Ba2 Ca1 Pt1 in Pnna | r²SCAN | unscreened plasma frequency 1.48 eV | vF,rms 3.06 ×10⁵ m/s | product of resistivity and mean free path 73.7 ×10⁻¹⁶ Ω m² | minimum plasma energy ħω_p 1.31 eV | ωp,max 1.75 eV | best-axis ρλ 50.8 ×10⁻¹⁶ Ω m²